Formula	Case	Method	Remark	Share of the named motion in the band [%]
hydroxylated α-cristobalite SiO2(101) (single silanols, 4.9 OH/nm²)	band of the Hf-O stretch of OH bonded to Hf (mixed with the motion of the slab's own bonds; the highest in wavenumber of 3 such; one mode per cell) at the reacting site before the step Hf-O-H* + SiH(NMe2)3 → Hf-O-SiH(NMe2)2* + HNMe2 (earlier: HfCl4 binds at O-H and loses Cl as HCl, then H2O replaces the grafted group's Cl with OH, releasing HCl (three times)), 1.6 nm² surface cell	r2SCAN+rVV10	less sure, as it couples to atoms that were held	75